{"formula": "Tl₂PbI₄", "sg": "C2/m", "xc": "PBEsol", "I–neighbour distance averaged over the 4 closest atoms [Å]": 3.351}
{"formula": "K₂InBiI₅Br", "sg": "P1", "xc": "HSE06", "I–neighbour distance averaged over the 4 closest atoms [Å]": 3.436}
{"formula": "Li3ClIBr", "sg": "Cc", "xc": "r2SCAN", "I–neighbour distance averaged over the 4 closest atoms [Å]": 2.754, "Br–neighbour distance averaged over the 4 closest atoms [Å]": 2.543}